learned potential, on a structure that it relaxed and DFT didn't run on (10-11)-oriented La2Zn17 surface (No. 166), slab: large finished: adsorption energy of Cl by a learned potential, on a structure that it relaxed and DFT didn't = -1.96 eV, adsorption energy of OH by a learned potential, on a structure that it relaxed and DFT didn't = -1.19 eV, adsorption energy of Cl less that of OH by a learned potential, on a structure that it relaxed and DFT didn't = -0.774 eV
learned potential, on a structure that it relaxed and DFT didn't run on (0001)-oriented Ba3Ru2O9 surface (No. 166) finished: adsorption energy of Cl by a learned potential, on a structure that it relaxed and DFT didn't = 0.43 eV